DFT results

tungsten (W) (space group Pm-3n), hafnium diffusing by the vacancy mechanism, substitutional on the W site, paired with V_W | r2SCAN | hafnium Bader net charge in the minimum-energy state: 1.49 e | magnetic moment of the hafnium atom in the minimum-energy configuration: 0 Bohr magnetons | defect relaxation volume in the ground state: -2.7 Å³ | d_min(Hf-W) in the lowest-energy configuration: 2.77 Å
bare Si0.5Ge0.5(100), with buckled dimers (p(2×2)), Hf atom (bonded to 4 Cl, and to 2 Ge of the surface) of intact adsorbed HfCl4, coverage 0.82 per nm² | r²SCAN on r²SCAN+rVV10 geometries (remark: one random arrangement of the alloy) | ground-state partial charge on Hf from Bader analysis: 2.23 e
F-terminated m-HfO2(-111) (18.3 F nm⁻²), surface Hf atom (bonded to 3 O and 5 F, and to N of the adsorbate; 1.6 Å below the adsorbate-free surface's top heavy atom) beside intact adsorbed Zr(NMe2)4, adsorption density 0.76 nm⁻² | r²SCAN on r²SCAN+rVV10 geometries (remark: the surface is metastable, as it has a lower form; a bond of the surface opens) | ground-state partial charge on Hf from Bader analysis: 2.70 e
amorphous Ti38B25N37 with one Ti atom replaced by Hf, arithmetic mean over sites | r2SCAN (remark: a learned potential made the glass) | Bader charge of Hf: 1.98 e | Bader atomic volume of Hf: 11.8 Å³ | magnetic moment on Hf: 0 Bohr magnetons | nearest-neighbor distance of Hf: 2.08 Å